Q: What does GW (G₀W₀@HSE06) give for Ca2PF (Pmmn) (+1% biaxial strain in the (001) plane)?
A: The computed band gap is 2.69 eV.

Q: What does r2SCAN meta-GGA give for KAuO2 (Cmcm)?
A: The ρ is 5.841 g/cm3, the mean distance to the closest neighbouring atom is 2.176 angstrom, the a-axis length is 4.210 angstrom, the unit-cell edge length b is 12.02 angstrom, the lattice parameter c is 6.023 angstrom and the ⟨d_NN⟩ (K site, 6-fold coordination) is 2.769 angstrom.
In experiments on KAuO2 (Pmmm), the density is 7.06 g/cm³ (X-ray powder diffraction).

Task: estimate the r2SCAN meta-GGA result for Pb3Hf2TiO9 (lead hafnium titanium oxide) (P3m1).
Answer: formation energy -2.68 eV per atom

Task: estimate the DFT (PBEsol) result for B7NSb6 (R3).
Answer: computed minimum direct band gap 1.632 eV

Task: estimate the r2SCAN meta-GGA result for Rb2LuInI6 (rubidium lutetium indium iodide) (Fm-3m).
Answer: formation energy -1.52 eV per atom

Q: What does rVV10 give for SeOF2 (P21/m) (at 4 GPa) (remark: without LO-TO splitting)?
A: The highest-frequency Γ mode without LO–TO splitting is 965 1/cm.

Q: What does DFT (PBEsol) give for CsK3H4 (cesium potassium hydride) (I4/mmm) (+2.4% biaxial strain in the (001) plane)?
A: The computed minimum direct band gap is 2.420 eV.

Task: estimate the r2SCAN meta-GGA result for Sr4YSc7O16 (strontium yttrium scandium oxide) (Pm) (at 2 GPa).
Answer: a-axis length 9.716 angstrom, unit-cell edge length b 3.203 angstrom, lattice parameter c 11.32 angstrom, ρ 4.761 g/cm3, mean distance to the closest neighbouring atom 2.165 angstrom and shortest Sc–neighbor distance in the first coordination shell 2.062 angstrom

Q: What does DFT (PBEsol) give for ditantalum hydride (I4_1/amd)?
A: The average volume per atom is 12.5 Å³/atom.

Task: estimate the DFT (PBEsol) result for ScPSe (I4/mmm).
Answer: average volume per atom 17.5 Å³/atom

Task: estimate the PET-MAD-S 1.6+D3(BJ) (machine-learned potential) result for Ga3B2P5 (Imm2).
Answer: formation energy -0.36 eV per atom

Q: What does PET-MAD-S 1.6 (machine-learned potential) give for Zr3NbV4Ge4 (zirconium niobium vanadium germanide) (I4mm)?
A: The C44 is 80.47 GPa, the Poisson's ratio (Voigt–Reuss–Hill average) is 0.330, the aggregate compressional wave velocity V_P is 5.481 km/s, the shear sound speed (polycrystalline) is 2.759 km/s and the Debye temperature Θ_D from the average sound velocity is 361.9 K.

Task: estimate the PBEsol on HSE06 bands + SOC result for NaYSSe (R3m).
Answer: one-third of the trace of the electron mobility tensor at 300 K 36.41 cm² V⁻¹ s⁻¹, basal-plane electron mobility at 300 K 39.84 cm² V⁻¹ s⁻¹ and c-axis component of the electron mobility tensor at 300 K 29.56 cm² V⁻¹ s⁻¹

Task: estimate the r2SCAN meta-GGA result for Sc5Co4Ni intermetallic (P4/mmm).
Answer: wavenumber of the lowest-lying optical phonon at the Brillouin zone centre (negative if imaginary) 66.06 1/cm

Q: What does GFN1-xTB (tight binding) give for In3BP3As (R3m)?
A: The wavenumber of the lowest-lying optical phonon at the Brillouin zone centre (negative if imaginary) is 19.94 1/cm.

Task: estimate the HSE06 hybrid DFT result for VTiSiC3 (P3m1).
Answer: wavenumber of the lowest-lying optical phonon at the Brillouin zone centre (negative if imaginary) 112.4 1/cm